Relaxed structures from a DFT study of the reaction SiHCl3* → SiCl3* + H* on Si-terminated tetragonal WSi2(112) precovered with 9.6 CO per nm²

They can include metastable forms and reference structures, such as a clean host or a free molecule. Learned potentials proposed many of the starting structures, and made any amorphous part.

A slab (C12O12Si60W24), relaxed in rev-vdW-DF2 with the first 48 atoms held:
108
Lattice="12.8777 0 0 -3.2607 9.6582 0 0 0 27.5" pbc="T T F"
Si 3.079 3.092 6
Si 9.518 3.092 6
Si -0.154 6.311 6
Si 6.285 6.311 6
Si 3.051 9.531 6
Si 9.49 9.531 6
Si 5.51 2.3 6.67
Si 11.949 2.3 6.67
Si 2.276 5.519 6.67
Si 8.715 5.519 6.67
Si -0.957 8.739 6.67
Si 5.482 8.739 6.67
W 1.479 1.485 7.322
W 7.918 1.485 7.322
W 4.685 4.705 7.322
W 11.124 4.705 7.322
W 1.451 7.924 7.322
W 7.89 7.924 7.322
Si 3.887 0.671 7.973
Si 10.326 0.671 7.973
Si 0.654 3.89 7.973
Si 7.093 3.89 7.973
Si 3.86 7.109 7.973
Si 10.299 7.109 7.973
Si 3.085 3.098 8.643
Si 9.524 3.098 8.643
Si -0.148 6.317 8.643
Si 6.29 6.317 8.643
Si 3.057 9.537 8.643
Si 9.496 9.537 8.643
W 5.493 2.283 9.294
W 11.932 2.283 9.294
W 2.26 5.503 9.294
W 8.699 5.503 9.294
W -0.973 8.722 9.294
W 5.465 8.722 9.294
Si 1.462 1.468 9.946
Si 7.901 1.468 9.946
Si 4.668 4.688 9.946
Si 11.107 4.688 9.946
Si 1.435 7.907 9.946
Si 7.874 7.907 9.946
Si 3.893 0.676 10.616
Si 10.332 0.676 10.616
Si 0.66 3.896 10.616
Si 7.099 3.896 10.616
Si 3.866 7.115 10.616
Si 10.304 7.115 10.616
W 3.08 3.089 11.337
W 9.498 3.058 11.329
W 6.285 6.303 11.309
W 3.029 9.518 11.317
W 9.479 9.546 11.291
W -0.172 6.294 11.351
Si 8.781 5.438 11.839
Si 5.503 2.268 11.938
Si 11.927 2.296 11.935
Si 2.245 5.52 11.916
Si 5.403 8.743 11.931
Si -0.988 8.725 11.964
Si 7.81 8.086 12.374
Si 4.684 4.755 12.595
Si 1.433 1.458 12.721
Si 7.921 1.477 12.718
Si 11.09 4.691 12.747
Si 1.429 7.927 12.72
W 10.349 0.727 13.346
W 10.267 7.136 13.252
W 3.897 0.668 13.359
W 0.642 3.946 13.38
W 7.08 3.932 13.355
W 3.882 7.158 13.38
Si 7.657 6.303 13.836
Si 3.028 3.024 13.876
Si 9.538 3.153 13.928
Si -0.208 6.354 13.934
Si 3.066 9.655 13.894
Si 9.233 9.297 13.98
Si 2.61 5.279 14.548
Si 6.067 8.06 14.459
Si 5.383 2.542 14.61
Si -0.737 2.24 14.72
Si -1.213 8.936 14.675
Si 5.339 5.591 14.976
C 9.99 6.637 15.19
C 3.285 7.672 15.236
C 0.629 0.305 15.308
C 9.814 0.695 15.292
C 7.643 3.865 15.291
C 3.715 0.706 15.367
C 0.529 4.303 15.38
C 10.768 3.261 15.644
C -0.185 7.579 15.634
C 6.384 1.298 15.692
O 0.332 1.497 15.885
C 3.762 4.853 16.056
C 6.108 7.116 16.174
O 9.848 6.419 16.32
O 9.586 0.732 16.434
O 7.826 3.91 16.442
O 3.012 7.873 16.355
O 3.656 0.798 16.533
O 0.461 4.439 16.537
O 10.54 3.678 16.723
O 0.156 7.328 16.738
O 6.766 1.012 16.76
O 3.682 4.438 17.168
O 6.472 7.177 17.299
